Calculated properties

crystal	space group	system	method	remark	result
ordered ZnTe$_{0.125}$Se$_{0.875}$	F$\bar{4}$3m	(110) slab	r2SCAN meta-GGA	-	semilocal EA 4.25 eV; semilocal ionization energy 5.78 eV
MgPt$_2$Ga$_2$	Pmmn	(101) slab	r2SCAN meta-GGA	-	E$_{surf}$ 1.1 J/m2
SrCd$_2$As$_2$	P$\bar{3}$m1	(10$\bar{1}$1) slab	RPBE	on (10−11), C next to Sr, O to As and Sr	dissociative chemisorption energy of CO$_2$ with fragments on neighbouring sites at the RPBE level 1.12 eV
Li$_2$Ta$_3$N$_5$	C2/m	(010) slab	r2SCAN meta-GGA	-	F adsorption energy (r2SCAN) -2.171 eV
GaMoO2	P2/c	-	r2SCAN meta-GGA	-	crystal density 7.13 g/cm3; energy above the convex hull of competing phases 270 meV atom⁻¹; cohesive energy per atom 4.98 eV/atom; density of states at the Fermi energy 0.19 per eV per atom
Fe$_5$Ni$_4$	I4/mmm	-	r2SCAN meta-GGA	-	elongation ratio of the Wulff shape 1.04; particle flatness (Wulff model) 1; proportion of the equilibrium particle surface occupied by the dominant facet type 45 %; weighted surface energy of the Wulff shape 2.36 J/m2; 5 nm particle formation energy 0.157 eV/atom; particle sphericity from the Wulff construction 0.96
olivine-type Mg$_2$SnS$_4$	-	V$_{S}$ defect	the study of a defect (r2SCAN, against HSE06's band edges)	-	defect formation energy for a midgap Fermi level, minimized over the allowed atomic chemical potentials 1.07 eV
Li$_2$Ni$_3$MnO$_6$	C2	(131) slab	r2SCAN+U	-	energy of adsorption E$_{ad}$ of H bound to an anion -1.46 eV
YCoSn	Pnma	no spin	r2SCAN+rVV10	-	calculated bandgap 0.0 eV
ZnAlAsS	R3m	-	r2SCAN+rVV10	-	ΔH$_f$ -0.8 eV/atom
ordered Cd$_{0.5}$Zn$_{0.5}$GeSb$_2$	I$\bar{4}$	-	the study of doping limits (r2SCAN, against HSE06's band edges)	-	n-type Fermi-level limit below E$_C$ -0.17 eV; p-type doping limit relative to the valence band maximum -0.24 eV
wurtzite CdTe	P63mc	interstitial Cl	the study of a defect (r2SCAN, against HSE06's band edges)	-	defect formation energy for a midgap Fermi level, minimized over the allowed atomic chemical potentials 1.35 eV; energy to form the interstitial from its elemental reservoir at a mid-gap Fermi level -0.15 eV